## C3N6Y2 [C2/m], silver dopant on an yttrium site, substitution level 1/6
PET-OMat-S (machine-learned potential) results
substitution energy: 8.6 eV

## EuPt2Si2 [C2/m], arsenic dopant on a silicon site, substitution level 1/12
DFT-PBEsol results
lattice constant a: 5.596 Å
lattice constant b: 9.950 Å
lattice constant c: 4.206 Å
mean distance from the doped site to its 5 nearest neighbours: 2.579 Å
change in volume per atom: 0.843 %

## AsGa2InN2(010) surface [Imm2], thickness t = 7.3 Å
DFT-HSE06 results
theoretical band gap: 0.0 eV

## L21 AlPd2Sc(110) surface, thickness t = 8.9 Å
mBEEF results
remark: doubtful
density of states within about 0.2 eV of the Fermi level: 0.532 states/eV per atom

## Ag4Zr, slab cut parallel to the (110) plane, ~14 Å thick ({210} of the parent cubic lattice)
DFT (LDA) results
density of states within about 0.2 eV of the Fermi level: 0.419 states/eV per atom

## CGaMo2 MAX phase, silicon dopant on a gallium site, substitution level 1/8
DFT (LDA) results
remark: doubtful: it includes the strain energy of another functional's geometry
substitution energy: -0.1 eV

## Ti2CAs [R-3m], V substituting for Ti, 1 in 14
DFT-HSE06 results
remark: doubtful: it includes the strain energy of another functional's geometry
substitution energy: 0.8 eV

## Co5GeSi4 [P4/m]
DFT-PBEsol results
remark: without LO-TO splitting
highest zone-center phonon frequency: 402 cm-1